DFT results

r2SCAN gives Pd$_5$Ni$_7$ in C2/m (remark: metallic, and in good metals electrons carry most of the heat) a ratio of bulk modulus to shear modulus of 2.80, a v$_l$ of 5.14 km s⁻¹, a transverse speed of sound of 2.53 km s⁻¹, a Debye sound velocity v$_D$ of 2.84 km s⁻¹, a Debye characteristic temperature of 363 K and a κ$_{ph}$,min of 1.0 W m-1 K-1. r2SCAN gives CoTaB in Pmmn (remark: metallic, and in good metals electrons carry most of the heat) a ratio of bulk modulus to shear modulus of 1.56, a v$_l$ of 6.41 km s⁻¹, a transverse speed of sound of 3.77 km s⁻¹, a Debye sound velocity v$_D$ of 4.18 km s⁻¹, a Debye characteristic temperature of 562 K and a κ$_{ph}$,min of 1.6 W m-1 K-1. r2SCAN gives YSc4Se5 in Immm (remark: metallic, and in good metals electrons carry most of the heat) a ratio of bulk modulus to shear modulus of 2.01, a v$_l$ of 5.26 km s⁻¹, a transverse speed of sound of 2.87 km s⁻¹, a Debye sound velocity v$_D$ of 3.20 km s⁻¹, a Debye characteristic temperature of 345 K and a κ$_{ph}$,min of 0.80 W m-1 K-1. r2SCAN predicts that Cr$_5$La$_{12}$C$_{15}$ in P$\bar{6}$2m (remark: metallic, and in good metals electrons carry most of the heat) has a ratio of bulk modulus to shear modulus of 1.98, a v$_l$ of 5.23 km s⁻¹, a transverse speed of sound of 2.87 km s⁻¹, a Debye sound velocity v$_D$ of 3.20 km s⁻¹, a Debye characteristic temperature of 365 K and a κ$_{ph}$,min of 0.90 W m-1 K-1.